DFT results

Within HSE06+D3(BJ)//r2SCAN+rVV10, the Ta_4 cluster on α-cristobalite SiO₂(101) (2.4 OSiMe3/nm², 2.4 OH/nm²) (lowest-energy structure found, unreacted with the surface) (remark: the same calculation in r2SCAN+rVV10 missed its lab check; may include a change of the surface itself; an atom lies within the surface; rests on an intact structure that is metastable against reacting with the surface) is found to have an average binding energy per atom of the supported cluster, free-atom reference (positive = bound) of 4.24 eV and an energy to split into supported clusters of 2 and 2 atoms of 5.20 eV. Within r2SCAN+rVV10, a 3-atom Sb cluster on Ru(0001), with a full layer of H in fcc hollows (lowest form found, unreacted with the surface) (remark: this method missed its lab check) is found to have an average binding energy per atom of the supported cluster, free-atom reference (positive = bound) of 3.30 eV. Within DFT-PBEsol, a cluster of 2 Pt atoms on Mo(110) precovered with 0.5 ML of O at threefold sites in a (2×1) pattern (minimum-energy geometry found, adsorbate–surface reaction allowed) (remark: the same calculation in r2SCAN+rVV10 missed its lab check; may include a change of the surface itself; it reacts with the surface, and a lower structure may well be missing; the program warned about an electronic state) is found to have an average binding energy per atom of the supported cluster, free-atom reference (positive = bound) of 6.17 eV. Within DFT-PBEsol, a supported 2-atom Pt cluster on adsorbate-free C54-TiSi₂(001) (minimum-energy geometry found, adsorbate–surface reaction allowed) (remark: the same calculation in r2SCAN+rVV10 missed its lab check; may include a change of the surface itself; it reacts with the surface, and a lower structure may well be missing; the program warned about an electronic state; the thin slab distorts; the surface is metastable, as it has a lower form) is found to have an average binding energy per atom of the supported cluster, free-atom reference (positive = bound) of 7.25 eV. Within DFT-PBEsol, adsorbed Pt cluster of size n = 4 on Rh(111) (lowest-energy structure found, unreacted with the surface) (remark: the same calculation in r2SCAN+rVV10 missed its lab check; a larger cell may hold a lower, longer shape; the program warned about an electronic state) is found to have an average binding energy per atom of the supported cluster, free-atom reference (positive = bound) of 5.72 eV. Within r2SCAN+rVV10 in VASP, a 4-atom Sb cluster on monolayer 1T-PtSe2 (lowest form found, unreacted with the surface) (remark: this method missed its lab check) is found to have an average binding energy per atom of the supported cluster, free-atom reference (positive = bound) of 2.40 eV. Within HSE06+D3(BJ)//r2SCAN+rVV10, a 2-atom Ru cluster on Si(111), with one CH3 on each top Si atom (lowest form found, unreacted with the surface) (remark: the same calculation in r2SCAN+rVV10 missed its lab check; an atom lies within the surface; the lowest form lies wholly beneath the top layer; the flat form isn't level) is found to have an average binding energy per atom of the supported cluster, free-atom reference (positive = bound) of 4.81 eV. Within HSE06+D3(BJ)//r2SCAN+rVV10, a 6-atom Ru cluster on hydroxylated monoclinic HfO2(-111), with 2.3 terminal OH and 2.3 bridging OH per nm² (lowest form found, unreacted with the surface) (remark: the same calculation in r2SCAN+rVV10 missed its lab check; rests on an intact structure that is metastable against reacting with the surface) is found to have an average binding energy per atom of the supported cluster, free-atom reference (positive = bound) of 3.56 eV. a 2-atom Nb cluster on bare TaC(100) (lowest form found, unreacted with the surface) was studied in DFT-PBEsol (remark: the same calculation in r2SCAN+rVV10 missed its lab check; the program warned about an electronic state), where its average binding energy per atom of the supported cluster, free-atom reference (positive = bound) equals 6.21 eV. Nb_2 cluster on the clean GaAs(110) surface (lowest-energy structure found, unreacted with the surface) was studied in rev-vdW-DF2 (remark: the same calculation in r2SCAN+rVV10 missed its lab check; an atom lies within the surface; rests on an intact structure that is metastable against reacting with the surface; the program warned about an electronic state), where its average binding energy per atom of the supported cluster, free-atom reference (positive = bound) equals 5.48 eV. Within r2SCAN+rVV10, Co_4 cluster on the clean IrO₂(110) surface (lowest-energy structure found, unreacted with the surface) (remark: this method missed its lab check; the thin slab distorts) is found to have an average binding energy per atom of the supported cluster, free-atom reference (positive = bound) of 4.49 eV and an energy to split into supported clusters of 2 and 2 atoms of 0.64 eV. Within HSE06+D3(BJ)//r2SCAN+rVV10, a 2-atom Zn cluster on clean beta-phase Si₃N₄(0001) (lowest-energy structure found, unreacted with the surface) (remark: the same calculation in r2SCAN+rVV10 missed its lab check; the surface is metastable, as it has a lower form; the flat form isn't level) is found to have an average binding energy per atom of the supported cluster, free-atom reference (positive = bound) of 1.76 eV. Within HSE06+D3(BJ)//r2SCAN+rVV10, a 4-atom Al cluster on monolayer 1T-SnS2 (lowest form found, unreacted with the surface) (remark: the same calculation in r2SCAN+rVV10 missed its lab check; rests on an intact structure that is metastable against reacting with the surface; the flat form isn't level) is found to have an average binding energy per atom of the supported cluster, free-atom reference (positive = bound) of 3.08 eV and an energy to split into supported clusters of 2 and 2 atoms of 2.27 eV.